Compound & Space group & Functional & Remark & Energy of mixing from InSnBi and InSnSb in the F-43m structure [meV/atom] \\
\hline
In4Sn4Bi3Sb & P-43m & DFT-HSE06 & doubtful: it includes the strain energy of another functional's geometry & -0.634 \\